Calculated properties

AgInGeSe₄ [#82]; r2SCAN+rVV10; CBM effective mass 0.20 m0
BaMg2Sb2 [P-3m1]; r2SCAN+rVV10; CBM effective mass 0.36 m0
LaRuSbO6 [P312]; DFT-r2SCAN; CBM effective mass 6.60 m0
C₁₄H₁₂O₆S₃ [#15]; r2SCAN+rVV10; CBM effective mass 2.60 m0
TcPoF₆ [#12]; r2SCAN+rVV10; CBM effective mass 7.70 m0
NaTl₂IrCl₆ (sodium thallium iridium chloride) [#225]; r2SCAN+rVV10; CBM effective mass 0.70 m0
K₂NbI₂Br₄ [#12]; r2SCAN+rVV10; CBM effective mass 2.20 m0
RbNa₂ScBr₆ (rubidium sodium scandium bromide) [#146]; r2SCAN+rVV10; CBM effective mass 20.00 m0